Simulation summary

Task: estimate the r²SCAN result for CaYC4 (Cmmm) (+1% uniaxial strain along [001]).
Answer: lattice constant a 5.274 Å, lattice constant b 6.257 Å, lattice constant c 5.334 Å, density 3.341 g/cm³, mean distance to the nearest neighbour 1.679 Å and shortest distance from Y to its first shell of neighbours 2.488 Å

Task: estimate the r²SCAN+D3(BJ) result for Cu2VS4 (P-42m) (+2.4% biaxial strain in the (001) plane).
Answer: calculated band gap 0.00 eV

Task: estimate the GGA-PBEsol result for monoclinic Nb$_2$Mo$_2$CN$_3$ (P2/m).
Answer: elastic Debye temperature 743.2 K

Q: What does GGA-PBEsol give for tetragonal Mo$_2$RuNi (P4/mmm)?
A: The elastic constant C13 is 214.7 GPa, the elastic constant C33 is 434.1 GPa, the elastic constant C44 is 173.3 GPa, the Poisson's ratio (Hill average) is 0.302, the longitudinal speed of sound in a polycrystal is 6.528 km/s and the transverse speed of sound in a polycrystal is 3.475 km/s.

Task: estimate the RPA@r²SCAN result for cubic AuSnSb (F-43m).
Answer: formation energy 0.05 eV per atom

Task: estimate the HSE result for orthorhombic B$_4$P$_2$AsSb (Amm2) (under 5 GPa pressure).
Answer: calculated smallest direct gap 1.384 eV

Q: What does r²SCAN give for tetragonal Sr$_2$PtSe (P4/mmm) (fixed Ba$_2$PtSe cell)?
A: The mean distance to the nearest neighbour is 3.263 Å and the mean distance from the Sr site to its 6 nearest neighbours is 3.264 Å.

Q: What does MACE-MPA-0 (machine-learned potential) give for orthorhombic MoCo$_2$ (Cmcm)?
A: The volume is 12.1 Å³ per atom.